Calculated properties

Crystal, Symmetry, Method, Formation energy referenced to the P4/nmm phases of InBi and InP [meV per atom]
In4BiP3, I4mm, DFT (PBEsol), 45.37